DFT results

rev-vdW-DF2 on r²SCAN+rVV10 geometries predicts that single gold atom on free-standing graphene with a C monovacancy under a 2% biaxial tensile strain (remark: not checked against measurements; leaving the opening costs more) has an activation energy for penetration of the sheet from the site where it lands of 2.08 eV.
r²SCAN+rVV10 with HSE06 band edges predicts that Coᵢ in rhombohedral GeTe (remark: a lower state may be missing; spin-orbit coupling matters here, and is left out; less sure for a partly filled d or f shell; this method missed its lab check) has a (-/+) thermodynamic transition level above the valence band edge of 0.40 eV and a (-/+) thermodynamic transition level below the conduction band edge of 0.32 eV.
r²SCAN+rVV10//rev-vdW-DF2 predicts that the reaction SiF2N(CH3)2* → N(CH3)2* + SiF2* on Si-terminated NbSi2(10-12) (remark: not checked against measurements) has a ΔE_rxn (species adsorbed separately) of 0.45 eV.
GGA-PBEsol gives the monoclinic P21/c phase of Hf₀.₅Zr₀.₅O₂ with 12.5% substitutional P on the cation sublattice, compensated by vacancies on 3.12% of the same sublattice (stress-free, one quasi-random Zr14Hf13P4O64 cell) (remark: not checked against measurements) a shortest axis of the pseudocubic unit cell of 5.082 Å, an intermediate pseudocubic lattice parameter of 5.113 Å and a pseudocubic long-axis length of 5.318 Å.
r²SCAN predicts that an In atom (bonded to 5 O; 3.67 Å from the defect) at interstitial H (charge -1; as a hydroxyl; nearest metals Ga at 2.4 Å, Zn at 2.5 Å, Ga at 3.1 Å, Ga at 3.6 Å and Zn at 3.6 Å) in amorphous InGaZnO4 of low density (5.24 g/cm³) (remark: such values missed their lab check, which had only other elements; a learned potential made the glass; it may ionize in a larger cell; metals trap two of the electrons, and in HSE06 such forms are almost never as stable as charge +1; includes a lasting rearrangement of the glass) has a quadrupole coupling constant C_Q of ¹¹⁵In of -140 MHz and an electric field gradient asymmetry parameter of 0.55.
LDA on rescaled PBEsol geometries predicts that the B step (close-packed, with a triangular microfacet) on the (111) surface of CoSi2 (fluorite structure, unreconstructed, terrace ending in a whole Si-Co-Si layer, one layer high, from the vicinal (553) surface with terraces 14.1 Å wide, third lowest-energy edge termination in PBEsol at midway chemical potentials, whose least coordinated atom is Co with 4 neighbours, with 1 fewer Si atom per period than the crystal and its terraces would have) (remark: such dipoles came out smaller than the few measured ones) has a step dipole moment per repeat unit (positive when it reduces the work function) of 0.394 D.
TASK on r²SCAN+rVV10 geometries predicts that a short-circuited SrRuO₃/PbTiO₃/SrRuO₃ (001) capacitor with a tetragonal P4mm film and RuO₂-terminated electrodes (17 cation planes thick, ending in PbO, at -3% biaxial strain, cubic perovskite SrRuO3 strained to fit the film, abrupt single-domain model) (remark: not checked against measurements; sensitive to spin; carriers spilled into the film in r2SCAN+rVV10, so barriers and fields reflect a pinned band edge, not the interface) has a normal component of the electric field within the film (negative if directed against the polarisation) of -6.5 MV/cm.
DD-PBE0 predicts that substitutional F at the O site in a-InGaZnO with In:Ga:Zn = 2:2:1 (at an O site originally bonded to Ga at 1.79 Å, In at 2.10 Å, In at 2.12 Å) (remark: a learned potential made the glass; not checked against measurements; one site in one model) has a (-/+) thermodynamic transition level below the conduction band edge of -0.22 eV.
ωB97M-V//ωB97X-D3(BJ) gives gaseous Mo(CO)4(NMe3) (name: tetracarbonyl(trimethylamine)molybdenum) a r.m.s. radius of the attached electron's orbital in the geometry-optimised anion of 2.2 Å.
r²SCAN predicts that an In atom (neighbours O at 2.06, 2.08, 2.09, 2.23 and 2.24 Å; nearest metal Zn at 3.21 Å; 2.33 Å from the defect) at an O vacancy (charge +2; the missing O was bonded to 2 In, 1 Ga and 1 Zn; nearest metals Ga at 2.3 Å, In at 2.3 Å, In at 2.5 Å, Zn at 2.7 Å and In at 3.6 Å) in amorphous In-Ga-Zn oxide (In:Ga:Zn = 4:1:1) (remark: not checked against measurements; a learned potential made the glass; includes a lasting rearrangement of the glass; without the cell's charged background, about 0.2 eV higher per unit of positive charge; with the core hole its sign may differ) has an In 1s binding energy shift in the initial-state approximation, relative to the In mean in the pristine film of 0.14 eV and a change in the atom's initial-state In 1s binding energy on introducing the defect of 0.55 eV.
r²SCAN-D4//ωB97X-D3(BJ) predicts that the gas-phase dissociative ionization e⁻ + GeHEt3 → GeHEt2⁺ + C2H5 + 2 e⁻ (remark: not checked against measurements) has a thermodynamic threshold energy at 0 K of 9.57 eV.
r²SCAN predicts that Hf on Ge's site in rutile GeO2 (P42/mnm) (charge 0, atom: Ge with 6 O at 1.86 to 1.92 Å, 2.9 Å from the defect) has a Ge Bader charge q (ground state) of 2.60 e and a Ge Bader charge variation ΔQ with respect to the perfect lattice of 0.02 e.
RPBE on rescaled rev-vdW-DF2 geometries predicts that subsurface F_i beneath Al/Ni-terminated NiAl(110) (1.4 F atoms/nm², most stable site 2.15 to 4.3 Å deep) (remark: the same calculation in rev-vdW-DF2 missed its lab check on pure metals; reference state: has an imaginary mode, so a lower structure may lie near) has a ΔE vs. F(ads) of 3.67 eV.
HSE predicts that Ru on Hf's site in monoclinic HfO2 (P21/c) (charge -3, spin 1/2, about C1 symmetry, nucleus: Hf with 7 O at 2.07 to 2.33 Å and 1 Ru at 2.67 Å, 2.67 Å from the atom with the most spin) (remark: this charge is never the stable one) has a net unpaired spin inside the atomic Voronoi polyhedron of -0.017 electrons and an atomic d spin population ρd (PAW sphere) of -0.016 electrons.
ωB97M-V//ωB97X-D3(BJ) gives gaseous MoCl3(PMe3) (name: trichloro(trimethylphosphine)molybdenum) (remark: not checked against measurements) a vertical photodetachment energy of the anion of 3.01 eV.
r²SCAN predicts that Ti at the Rh(111)/α-Al₂O₃(0001) coincidence interface with Al-terminated α-Al₂O₃ (one solute atom per 0.75 nm², matched at 3:1 surface cells, rotated by 30°, Al2O3 strained by -2.2% and -2.2%) (remark: not checked against measurements; an idealized interface, with no sites tried inside the Al2O3; the cell's two interfaces act on each other across the thin layer; the host has moments that may be an artifact) has a fracture-surface segregation energy of a solute in Rh, from a bulk substitutional site to the Rh fracture surface, negative if bound of -0.45 eV.